Computed values

Task: estimate the kinetic Monte Carlo on the mean of r²SCAN and BEEF-vdW result for the monolayer Pt/Ir(111) surface with oxygen adsorbed from 30 L of O<sub>2</sub> at 400 K.
Answer: atomic oxygen coverage Θ 0.00 ML

Q: What does kinetic Monte Carlo on r²SCAN (VASP) give for atomic oxygen on the Ni(111) surface following a 50 L O<sub>2</sub> exposure at 300 K?
A: The atomic oxygen coverage Θ is 0.41 ML.

Task: estimate the kinetic Monte Carlo on the mean of r²SCAN and BEEF-vdW result for the monolayer Mo/W(110) surface with oxygen adsorbed from 3 L of O<sub>2</sub> at 350 K.
Answer: atomic oxygen coverage Θ 0.30 ML

Q: What does kinetic Monte Carlo on the mean of r²SCAN and BEEF-vdW give for atomic oxygen on the V(110) surface following a 200 L O<sub>2</sub> exposure at 400 K (remark: a bulk oxide is more stable)?
A: The atomic oxygen coverage Θ is 1 ML.

Q: What does kinetic Monte Carlo on BEEF-vdW (VASP, hop ceiling: 10) give for oxygen on a monolayer of Rh on Pt(111), after 300 L of O2 at 600 K?
A: The atomic oxygen coverage Θ is 0.77 ML.

Task: estimate the kinetic Monte Carlo on r²SCAN (VASP) result for the monolayer Rh/Ir(111) surface with oxygen adsorbed from 7 L of O<sub>2</sub> at 600 K.
Answer: atomic oxygen coverage Θ 0.16 ML

Task: estimate the kinetic Monte Carlo on r²SCAN (VASP) result for oxygen on Os(0001), after 100 L of O2 at 300 K.
Answer: atomic oxygen coverage Θ 0.59 ML

Q: What does kinetic Monte Carlo on the mean of r²SCAN and BEEF-vdW give for atomic oxygen on the W(110) surface following a 3 L O<sub>2</sub> exposure at 300 K?
A: The atomic oxygen coverage Θ is 0.35 ML.

Task: estimate the kinetic Monte Carlo on r²SCAN (VASP) result for atomic oxygen on the Al(111) surface following a 30 L O<sub>2</sub> exposure at 450 K.
Answer: atomic oxygen coverage Θ 0.58 ML

Q: What does kinetic Monte Carlo on r²SCAN (VASP) give for the monolayer Ru/Re(0001) surface with oxygen adsorbed from 300 L of O<sub>2</sub> at 600 K?
A: The atomic oxygen coverage Θ is 0.73 ML.

Task: estimate the kinetic Monte Carlo on the mean of r²SCAN and BEEF-vdW result for atomic oxygen on the Ti(0001) surface following a 1000 L O<sub>2</sub> exposure at 250 K (remark: a bulk oxide is more stable).
Answer: atomic oxygen coverage Θ 1 ML

Task: estimate the kinetic Monte Carlo on the mean of r²SCAN and BEEF-vdW result for O/Pt(111) (ε = +2%, 10 L O<sub>2</sub> dosed at 450 K).
Answer: atomic oxygen coverage Θ 0.17 ML

Q: What does kinetic Monte Carlo on BEEF-vdW (VASP) give for O/Ru(0001) (ε = +2%, 3 L O<sub>2</sub> dosed at 400 K)?
A: The atomic oxygen coverage Θ is 0.42 ML.

Q: What does kinetic Monte Carlo on r²SCAN (VASP) give for atomic oxygen on the Ir(111) surface following a 10 L O<sub>2</sub> exposure at 450 K?
A: The atomic oxygen coverage Θ is 0.24 ML.

Q: What does kinetic Monte Carlo on the mean of r²SCAN and BEEF-vdW give for oxygen on Zr(0001), after 30 L of O2 at 300 K (remark: a bulk oxide is more stable)?
A: The atomic oxygen coverage Θ is 0.89 ML.

Task: estimate the kinetic Monte Carlo on r²SCAN (VASP) result for atomic oxygen on the Co(0001) surface following a 10 L O<sub>2</sub> exposure at 300 K.
Answer: atomic oxygen coverage Θ 0.24 ML